According to HSE06+D3(BJ), a Sn<sub>Bi</sub> center in BiSb<sub>5</sub>Te<sub>9</sub> (P3m1) (1 in 4) has a computed widest DOS gap near the Fermi level E<sub>F</sub> of 0.308 eV and a computed energy separation between the highest filled and lowest empty states of 0.000 eV. At the r2SCAN+SOC level, ZnHgSeTe (110) (Pmn2<sub>1</sub>) (7.7 Å film) shows a surface energy σ of 0.36 J m-2. According to DFT-PBEsol, CuTi<sub>2</sub> (Fmmm) has an average volume per atom of 14.8 A^3/atom. According to PET-MAD-S 1.6 (machine-learned potential), a neutral V<sub>Zr</sub> center (site 1 of 2) in Zr<sub>4</sub>Hf<sub>3</sub>N<sub>7</sub> (R3) (28-atom cell, from the pure elements) has an energy of formation of 2.09 eV. At the DD-RSH-CAM level, NiPt<sub>2</sub>Cs<sub>2</sub>Se<sub>4</sub> (Fmmm) shows a computed widest DOS gap near the Fermi level E<sub>F</sub> of 2.538 eV and a computed energy separation between the highest filled and lowest empty states of 2.538 eV. According to DFT-HSE06, InAl<sub>2</sub>GaMg<sub>2</sub>O<sub>8</sub> (Cm) has a formation energy from the elements of -2.57 eV per atom. According to DFT-HSE06, Rh<sub>2</sub>Ru (11-20) (P-3m1) (5.3 Å film) (remark: doubtful: it includes the strain energy of another functional's geometry) has a surface energy σ of 2.87 J m-2. At the DFT-PBEsol level, Ti3SnC (C2/m) shows a density of electronic states g(E) within roughly 0.4 eV on either side of the Fermi level of 1.006 states/eV per atom. According to DFT-r2SCAN, CuNb<sub>2</sub> (100) (I4/mcm) (12.5 Å film) has a surface energy σ of 2.37 J m-2. According to DFT-r2SCAN, Al<sub>2</sub>Pd<sub>5</sub>Mg (Fmmm) has a density of electronic states g(E) within roughly 0.4 eV on either side of the Fermi level of 0.331 states/eV per atom. At the DFT-r2SCAN level, SnNbS<sub>3</sub>Se (Ima2) shows an average volume per atom of 24.4 A^3/atom. At the HSE12 level, InGaAlAsSb2 (P1) (remark: doubtful: it includes the strain energy of another functional's geometry) shows an alloy formation enthalpy from the Cm parent compounds Ga<sub>2</sub>AlAsSb<sub>2</sub> and In<sub>2</sub>AlAsSb<sub>2</sub> of -4.848 meV per atom. At the vdW-DF3-opt1 level, HfIn<sub>2</sub>SiO<sub>7</sub> (Cm) shows an average volume per atom of 13.5 A^3/atom. At the WC level, a neutral I<sub>i</sub> center in ZnRbI<sub>3</sub> (C2/m) (30-atom cell) shows a computed widest DOS gap near the Fermi level E<sub>F</sub> of 1.946 eV and a computed energy separation between the highest filled and lowest empty states of 0.412 eV. According to BEEF-vdW, a neutral V<sub>Cu</sub> center in CuNi<sub>3</sub>Co<sub>2</sub> (P-3m1) (36-atom cell) has a density of electronic states g(E) within roughly 0.4 eV on either side of the Fermi level of 1.238 states/eV per atom, a spin polarization near E<sub>F</sub> of -68.10 %, a net spin magnetisation per cell of 30.7 μB and a largest local magnetic moment (spin contribution) of 1.764 μB. At the DFT-PBEsol level, Ga<sub>5</sub>PAs<sub>2</sub>Sb<sub>2</sub> (010) (Cm) (4.1 Å film) shows a surface energy σ of 0.52 J m-2. According to DFT-HSE06, Ag<sub>8</sub>Sb (110) (I4/mmm) (12.3 Å film) has an E<sub>vac</sub> − E<sub>F</sub> of 4.14 eV. At the DFT (LDA) level, a S<sub>Ge</sub> center in Ge (germanium) (1 in 54) shows a density of electronic states g(E) within roughly 0.4 eV on either side of the Fermi level of 0.100 states/eV per atom. According to DFT-PBEsol, an In<sub>Ni</sub> center (6-fold site) in Mo<sub>3</sub>Ni<sub>2</sub>O<sub>8</sub> (P6<sub>3</sub>mc) (1 in 4) (remark: doubtful: the cells may differ in a second way, such as a distortion that only some of them made, so their differences needn't come from the stated change) has a computed energy separation between the highest filled and lowest empty states of 0.000 eV. At the WC level, Ni<sub>3</sub>PdPt<sub>2</sub> (11-20) (P3m1) (5.3 Å film) shows an E<sub>vac</sub> − E<sub>F</sub> of 4.86 eV. According to WC, BiZrSc (I4/mmm) has a density of electronic states g(E) within roughly 0.4 eV on either side of the Fermi level of 0.977 states/eV per atom. At the optB88-vdW level, Pd<sub>5</sub>Se<sub>2</sub> (001) (C2/c) (13.6 Å film) (remark: doubtful: it includes the strain energy of another functional's geometry) shows a surface energy σ of 0.97 J m-2. According to optPBE-vdW, Ni<sub>2</sub>RuW (100) (I4/mmm) (7.3 Å film) (remark: doubtful: it includes the strain energy of another functional's geometry) has a surface energy σ of 2.70 J m-2. According to DFT-PBEsol, Zr<sub>6</sub>N<sub>2</sub>O (Pnnm) has a density of electronic states g(E) within roughly 0.4 eV on either side of the Fermi level of 0.695 states/eV per atom.